compound	symmetry	system	theory	remark	result
In4As3Te	I-42m	interstitial H atom	r2SCAN+rVV10	in a cell of 8 atoms	interstitial hydrogen binding energy -0.19 eV; ΔV_rel(H_i) -7.3 Å^3
Fe2Co	I4/mmm	interstitial H atom	r2SCAN	in a cell of 15 atoms	interstitial hydrogen binding energy -0.50 eV; ΔV_rel(H_i) 3.3 Å^3
Sc3V11C12	P-1	interstitial H atom	r2SCAN	-	interstitial hydrogen binding energy 0.46 eV; ΔV_rel(H_i) 0.6 Å^3; change in total magnetization of the cell upon insertion of one H atom 0.00 μ_B
Co5Al3	I4/mmm	interstitial H atom	r2SCAN	-	interstitial hydrogen binding energy -0.39 eV; ΔV_rel(H_i) 4.3 Å^3; change in total magnetization of the cell upon insertion of one H atom 0.97 μ_B; net magnetic moment reduction caused by one added H atom -0.97 μ_B
NiRh2	Immm	interstitial H atom	r2SCAN	in a cell of 15 atoms	interstitial hydrogen binding energy -0.13 eV; ΔV_rel(H_i) 3.1 Å^3
Sc2Zr2C3	C2/m	interstitial H atom	r2SCAN	-	interstitial hydrogen binding energy 1.33 eV; ΔV_rel(H_i) -1.5 Å^3; change in total magnetization of the cell upon insertion of one H atom -0.81 μ_B
Sc6V13C18	R-3	interstitial H	r2SCAN	-	interstitial hydrogen binding energy 1.18 eV; ΔV_rel(H_i) 0.4 Å^3; change in total magnetization of the cell upon insertion of one H atom 0.00 μ_B
Ta4WC5	I4/m	interstitial H atom	r2SCAN	-	interstitial hydrogen binding energy -1.81 eV; ΔV_rel(H_i) 6.6 Å^3; change in total magnetization of the cell upon insertion of one H atom 0.00 μ_B